Simulation summary

Na3LiF4 (Pm-3m) by PBEsol (remark: doubtful: the cell and its end members may not have kept one structure) → LiF–NaF mixing energy (Fm-3m endmembers as reference) 50.99 meV/atom